Calculated properties

[r2SCAN] intermetallic AgCu4Al2 [I4/mmm, tetragonal], (1 0 0) surface, 4.5 Å film (remark: doubtful): DOS near EF (about ±0.2 eV) = 0.422 states/eV per atom
[AM05] Cs4Au2AsBi [Amm2, orthorhombic], neutral point defect Li_i, 32-atom cell, from the pure elements (remark: doubtful: it includes the strain energy of another functional's geometry): defect formation enthalpy ΔHf = 0.85 eV
[r2SCAN] palladium tin germanide Pd7SnGe2 [I4/mmm, tetragonal], (1 0 0) surface, 4.0 Å film: E_vac − EF = 4.77 eV
[r2SCAN] scandium vanadium boride ScV3B8 [P6/mmm, hexagonal], neutral vanadium antisite on the Sc site, 48-atom cell, from the pure elements: defect formation enthalpy ΔHf = 1.10 eV
[WC] scandium phosphide Sc3P2 [Pnma, orthorhombic], (0 1 0) surface, 3.7 Å film: E_vac − EF = 2.28 eV
[HSE06] indium aluminum phosphide In4Al3P7 [R3m, rhombohedral], point defect O_P (site 4 of 7), 1 in 21: theoretical width of the largest electronic gap close to EF = 0.388 eV, theoretical HOMO-LUMO energy gap ΔEHL = 0.000 eV
[HSE06] ordered Ge0.6Si0.4 [I41/amd, tetragonal], neutral point defect V_Ge (next to 4 Ge), 30-atom cell: theoretical HOMO-LUMO energy gap ΔEHL = 0.000 eV
[PBEsol] intermetallic HfPd2In [P4/mmm, tetragonal]: DOS near EF (about ±0.4 eV) = 0.502 states/eV per atom
[SevenNet-l3i5 (machine-learned potential)] ordered Zr0.5Ti0.5AsTe [Imm2, orthorhombic]: arithmetic mean of the Voigt and Reuss shear moduli = 33.96 GPa, VRH-averaged elastic modulus E = 88.07 GPa, Poisson's ratio (Voigt–Reuss–Hill average) = 0.297, aggregate compressional wave velocity VP = 4.142 km s⁻¹, polycrystalline transverse sound velocity = 2.227 km s⁻¹, θD from elastic constants = 264.2 K
[BLYP] TiNbV4 [F-43m], W substituting for Nb, 1 in 4 (remark: doubtful: it includes the strain energy of another functional's geometry): energy of substitution = -0.17 eV
[r2SCAN] Fr2WBr6 [Fm-3m], (111) surface, 12.3 Å film: surface energy γ = 0.09 J/m^2
[r2SCAN] intermetallic TiV2 [Fd-3m, cubic], neutral point defect v_V, 24-atom cell: avg. 1NN radial relaxation around the defect (+ outward, − inward) = -0.467 Å, maximum host-atom displacement = 0.554 Å